Computed values

## methylated amorphous SiO2 as a model for SiOCH, with 2.8 Si–CH3 nm⁻² and 1.4 OH nm⁻², reaction O-H* + Ir(acac)3 → O-Ir(acac)2* + Hacac (Ir(acac)3 = tris(acetylacetonato)iridium) at a full inhibitor layer of (dimethylamino)trimethylsilane (bound by SiMe3(NMe2) + H* → SiC3H9* + C2H7N; 0.7 per nm²), A = 1.45 nm², P = 10 Pa
transition-state theory on HSE06-D3(BJ)//r2SCAN+rVV10 results
remark: not checked against measurements; crowded by its periodic images; one patch of a glass that a learned potential made; the slab may have a lower form; with estimated vibrations
Arrhenius activation energy of the surface reaction starting from the adsorbed state at 250 °C: 2.53 eV
decadic logarithm of the rate coefficient in s⁻¹ for reaction out of the adsorbed state at 250 °C: -13.8
log10 of the site-normalised forward rate (s⁻¹) at 250 °C, reverse step neglected: -18.6

## a-Si3N4 with 4.3 NH2/nm² and 4.3 NH/nm², reaction N-H* + HfCp2Me2 → N-Hf(C5H5)2Me* + CH4 (HfCp2Me2 = bis(cyclopentadienyl)dimethylhafnium) at a full inhibitor layer of acetic acid (bound by AcOH + NH2* → C2H3O2* + NH3; 4.3 per nm²), less one molecule per cell,, A = 1.16 nm², P = 10 Pa
transition-state theory on HSE06-D3(BJ)//r2SCAN+rVV10 results
remark: not checked against measurements; its edge-sharing tetrahedra may be unusually reactive; one patch of a glass that a learned potential made; the slab has a lower form; with estimated vibrations
Arrhenius activation energy of the surface reaction starting from the adsorbed state at 250 °C: 1.61 eV
decadic logarithm of the rate coefficient in s⁻¹ for reaction out of the adsorbed state at 250 °C: -4.9
decadic logarithm of the reverse reaction rate constant, k in s⁻¹, at 250 °C: -10.7
log10 of the rate coefficient for desorption of the gaseous product in s⁻¹ at 250 °C: 13.0
log10 of the reaction probability at 250 °C: -14.8